First-principles data

## tetragonal SrEuI2F2 (P4mm, tetragonal), 151Eu Mössbauer spectrum
r²SCAN+rVV10 results
isomer shift against EuF3 (Eu): -14.3 mm/s
quadrupole coupling (Eu): 10.34 mm/s
field gradient Vzz (Eu): 8.23 ×10²¹ V/m²
field gradient's asymmetry (Eu): 0.00

## tetragonal EuPtGe3 (I4mm, tetragonal), 151Eu Mössbauer spectrum
r2SCAN meta-GGA results
isomer shift against EuF3 (Eu): -11.0 mm/s
quadrupole coupling (Eu): 2.31 mm/s
field gradient Vzz (Eu): 1.84 ×10²¹ V/m²
field gradient's asymmetry (Eu): 0.00

## orthorhombic NaEuSiO4 (Pnma, orthorhombic), 151Eu Mössbauer spectrum
r2SCAN meta-GGA results
isomer shift against EuF3 (Eu): 1.9 mm/s

## tetragonal EuScGe (I4/mmm, tetragonal), 151Eu Mössbauer spectrum
r2SCAN meta-GGA results
isomer shift against EuF3 (Eu): -8.1 mm/s
quadrupole coupling (Eu): -2.39 mm/s
field gradient Vzz (Eu): -1.90 ×10²¹ V/m²
field gradient's asymmetry (Eu): 0.00

## monoclinic Tl2EuCl8 (P2/c, monoclinic), 151Eu Mössbauer spectrum
r²SCAN+rVV10 results
isomer shift against EuF3 (Eu): -9.6 mm/s
quadrupole coupling (Eu): -5.31 mm/s
field gradient Vzz (Eu): -4.23 ×10²¹ V/m²
field gradient's asymmetry (Eu): 0.64

## EuAl2Si2 (P-3m1), 151Eu Mössbauer spectrum
r2SCAN meta-GGA results
isomer shift against EuF3 (Eu): -8.8 mm/s
quadrupole coupling (Eu): 0.56 mm/s
field gradient Vzz (Eu): 0.44 ×10²¹ V/m²
field gradient's asymmetry (Eu): 0.00

## cubic SrEuMgWO6 (F-43m, cubic), 151Eu Mössbauer spectrum
r2SCAN meta-GGA results
isomer shift against EuF3 (Eu): -13.2 mm/s
quadrupole coupling (Eu): 0.00 mm/s

## rhombohedral Sr3EuIrO6 (R-3c, rhombohedral), 151Eu Mössbauer spectrum
r2SCAN meta-GGA results
isomer shift against EuF3 (Eu): -0.7 mm/s

## monoclinic LiEu2IrO6 (P21/c, monoclinic), 151Eu Mössbauer spectrum
r2SCAN meta-GGA results
isomer shift against EuF3 (Eu): -2.5 mm/s

## orthorhombic LiEuO2 (Pnma, orthorhombic), 151Eu Mössbauer spectrum
r2SCAN meta-GGA results
isomer shift against EuF3 (Eu): 2.0 mm/s

## rhombohedral La3EuZr4O14 (R-3m, rhombohedral), 151Eu Mössbauer spectrum
r2SCAN meta-GGA results
isomer shift against EuF3 (Eu): -0.4 mm/s

## rhombohedral K2AgEuCl6 (R-3m, rhombohedral), 151Eu Mössbauer spectrum
r²SCAN+rVV10 results
isomer shift against EuF3 (Eu): -2.1 mm/s

## monoclinic Ca2EuSbO6 (Pc, monoclinic), 151Eu Mössbauer spectrum
r2SCAN meta-GGA results
isomer shift against EuF3 (Eu): 1.4 mm/s

## triclinic EuMoO4Cl (P-1, triclinic), 151Eu Mössbauer spectrum
r2SCAN meta-GGA results
isomer shift against EuF3 (Eu): 0.3 mm/s

## monoclinic K4EuGe2Se6 (C2, monoclinic), 151Eu Mössbauer spectrum
r²SCAN+rVV10 results
isomer shift against EuF3 (Eu): -12.1 mm/s
quadrupole coupling (Eu): -3.74 mm/s
field gradient Vzz (Eu): -2.98 ×10²¹ V/m²
field gradient's asymmetry (Eu): 0.17

## rhombohedral Ra2EuBiO6 (R-3, rhombohedral), 151Eu Mössbauer spectrum
r2SCAN meta-GGA results
isomer shift against EuF3 (Eu): 2.5 mm/s

## trigonal EuBe2P2 (P-3m1, trigonal), 151Eu Mössbauer spectrum
r2SCAN meta-GGA results
isomer shift against EuF3 (Eu): -8.3 mm/s
quadrupole coupling (Eu): -7.22 mm/s
field gradient Vzz (Eu): -5.74 ×10²¹ V/m²
field gradient's asymmetry (Eu): 0.00

## Na5Eu4Si4O16F (I-4), 151Eu Mössbauer spectrum
r2SCAN meta-GGA results
isomer shift against EuF3 (Eu): 1.4 mm/s

## hexagonal K3EuSi2O7 (P63/mmc, hexagonal), 151Eu Mössbauer spectrum
r2SCAN meta-GGA results
isomer shift against EuF3 (Eu): 2.3 mm/s

## cubic trieuropium tetrasulfide (Eu3S4) (I-43d, cubic), 151Eu Mössbauer spectrum
r2SCAN meta-GGA results
isomer shift against EuF3 (Eu): -5.7 mm/s

## trigonal EuZn2Sb2 (P-3m1, trigonal), 151Eu Mössbauer spectrum
r²SCAN+rVV10 results
isomer shift against EuF3 (Eu): -11.3 mm/s
quadrupole coupling (Eu): 1.33 mm/s
field gradient Vzz (Eu): 1.05 ×10²¹ V/m²
field gradient's asymmetry (Eu): 0.00